Calculated properties

Hg₈In (I4/mmm, No. 139) was studied in vdW-DF-cx, where its atomic volume equals 24.6 A^3/atom. Within DFT (r2SCAN), Ba₂O₅Sc₂ (Ima2, No. 46) (temperature: 300, carriers: electrons, doping: 19) is found to have a longitudinal modulus used as AMSET input of 175 GPa. Within phonons alone in r²SCAN, at 300 K, TiNb5C5 (C2/m) is found to have an electron mean free path λ at 300 K (r2SCAN, with any SOC correction) of 5.0 nm and an electron-phonon resistivity ρe-ph at T = 300 K of 38.67 μΩ cm. Zr4N (Cmce) was studied in DFT (r2SCAN), where its atomic volume equals 19.5 A^3/atom. Within DFT (r2SCAN), ordered Zr₀.₈Ti₀.₂N (I4/m, No. 87) is found to have a shear modulus μ of 159 GPa and an elastic modulus (E) of 396 GPa. The (210) surface of B20 CoSi (P213) (no spin) was studied in DFT (r2SCAN), where its surface energy per unit area equals 2.29 J/m². Within DFT (r2SCAN), BaSrMo2O6 (Fm-3m) is found to have a ΔHf of -2.63 eV per atom. Within HSE06 with spin-orbit coupling, BaMg5Bi4 (P-3m1) is found to have a spin–orbit lowering of the HSE06 gap Eg of 0.59 eV. CrMn₂O₉Pb₂ (P-1, No. 2) was studied in r²SCAN+U (remark: the magnetic order is undecided), where its largest atomic magnetic moment equals 2.60 μB, its saturation magnetisation μ_0M_s equals 0.38 T and its ferromagnetic stabilization energy relative to the lowest competing magnetic order equals 0.0 meV per magnetic atom. half-Heusler RhScTe was studied in DFT (r2SCAN), where its ΔHf equals -1.20 eV per atom. Within DFT (r2SCAN), ordered ZnSe₀.₂₅S₀.₇₅ (P-43m, No. 215) is found to have a BTE-calculated LTC along the a axis at 300 K using r2SCAN of 21.11 W/mK, a BTE-calculated b-direction phonon thermal conductivity κph at 300 K in r2SCAN of 21.11 W/mK, a lattice thermal conductivity along [001] at 300 K obtained by solving the BTE with r2SCAN force constants of 21.11 W/mK, a r2SCAN BTE mean free path Λ50 at 50% thermal conductivity accumulation at 300 K of 323.0 nm, a κL (avg., isotopically pure, 300 K, r2SCAN-BTE) of 22.40 W/mK and a 4-phonon to total scattering rate ratio for heat-carrying modes (phonon BTE, r2SCAN, 300 K) of 14.5 %. Co₄Sb₁₂Sn (Im-3, No. 204) was studied in DFT (r2SCAN), where its atomic volume equals 22.5 A^3/atom. Within r²SCAN+rVV10, Ge₂HoNi₂ (I4/mmm, No. 139) is found to have a density of 9.14 g/cm³, a decomposition energy ΔEd (compound minus competing phases) of -42 meV/atom and a density of states at the Fermi level of 0.60 per eV per atom. Rh₃Ti₄(105) (I4/mmm, No. 139) was studied in DFT (r2SCAN), where its work function φ equals 3.85 eV. ZrWO4 (I41/amd) was studied in r²SCAN+U, where its density equals 8.87 g/cm³ and its decomposition energy ΔEd (compound minus competing phases) equals 42 meV/atom. AgCu₂PS₄(101) (I-4, No. 82) was studied in DFT (r2SCAN) (remark: may be polar), where its surface energy per unit area equals 0.46 J/m².